Calculated properties

[r2SCAN with HSE06 band edges] Yb contact to β-Ga2O3(100) (remark: this method failed its lab check): ΦBn = 0.13 eV, ΦBp = 4.06 eV